First-principles data

crystal; space group; case; theory; result
Mg3Y3Zn2Al; -; (10-10) film, thickness: approx. 13 Å, indexing: ordered cell, substitution: Dy for outermost Y; PBEsol; "mean nearest-neighbour distance 2.858 Å; vertical distance between the top and bottom atoms 11.82 Å; nearest-neighbour distance from a substitution site to the rest of the slab 3.004 Å"
CuBi; Pmma; sheet, 1-layer; r²SCAN+D3(BJ); "mean nearest-neighbour distance 2.634 Å; vertical distance between the top and bottom atoms 4.956 Å; unit cell dimension a 4.195 Å; unit-cell edge length b 5.147 Å"
MgMoN2; P63/mmc; (11-20) surface, 7.2 Å film; r²SCAN; "mean nearest-neighbour distance 2.006 Å; slab thickness between the outermost nuclei 5.845 Å; minimum atomic pair distance r_min 1.865 Å"
rocksalt neptunium monosulfide; -; (001) face, 8.1 Å thick; PBEsol; "mean nearest-neighbour distance 2.652 Å; slab thickness between the outermost nuclei 5.735 Å; minimum atomic pair distance r_min 2.585 Å"
Sc2AlN3; P21/m; (100) face, 16.0 Å thick; r²SCAN; "mean nearest-neighbour distance 2.062 Å; slab thickness between the outermost nuclei 14.59 Å; minimum atomic pair distance r_min 1.882 Å"
HfNi6Ge6; P6/mmm; (10-11) face, 3.8 Å thick; r²SCAN; "mean nearest-neighbour distance 2.320 Å; slab thickness between the outermost nuclei 4.301 Å; minimum atomic pair distance r_min 2.249 Å"
lithium superoxide; Pa-3; (001) face, 4.8 Å thick; r²SCAN; "mean nearest-neighbour distance 1.543 Å; slab thickness between the outermost nuclei 2.252 Å"
BaPdInSn2; -; (100) film, thickness: approx. 10 Å, indexing: ordered cell, substitution: Al for outermost In; PBEsol; "mean nearest-neighbour distance 2.805 Å; vertical distance between the top and bottom atoms 7.339 Å; nearest-neighbour distance from a substitution site to the rest of the slab 2.464 Å"
Al2PAs; R-3m; (11-20) face, 9.0 Å thick; r²SCAN; "mean nearest-neighbour distance 2.438 Å; slab thickness between the outermost nuclei 7.925 Å; minimum atomic pair distance r_min 2.321 Å"
cuprite (cuprous oxide); -; (311) face, 3.8 Å thick; r²SCAN; "mean nearest-neighbour distance 1.889 Å; slab thickness between the outermost nuclei 2.650 Å; minimum atomic pair distance r_min 1.800 Å"
TaW2Mo8; C2/m; (110) surface, 4.1 Å film; r²SCAN; "mean nearest-neighbour distance 2.453 Å; slab thickness between the outermost nuclei 3.149 Å; minimum atomic pair distance r_min 2.375 Å"
CdZnS2; I-42d; (110) face, 7.9 Å thick; HSE06; "mean nearest-neighbour distance 2.345 Å; slab thickness between the outermost nuclei 6.507 Å; minimum atomic pair distance r_min 2.264 Å"
AuCu; I41/amd; (001) face, 12.0 Å thick; r²SCAN; "mean nearest-neighbour distance 2.673 Å; slab thickness between the outermost nuclei 10.20 Å; minimum atomic pair distance r_min 2.653 Å"
SrCu3; R-3m; (11-20) face, 6.2 Å thick; r²SCAN; "mean nearest-neighbour distance 2.542 Å; slab thickness between the outermost nuclei 4.411 Å; minimum atomic pair distance r_min 2.379 Å"
Sr4O3F2; C2/m; (010) surface, 7.2 Å film; r²SCAN; "mean nearest-neighbour distance 2.348 Å; slab thickness between the outermost nuclei 5.554 Å; minimum atomic pair distance r_min 2.267 Å"
Sr3Au2Ge2; C2/m; (001) face, 21.7 Å thick; r²SCAN; "mean nearest-neighbour distance 2.842 Å; slab thickness between the outermost nuclei 20.10 Å; minimum atomic pair distance r_min 2.478 Å"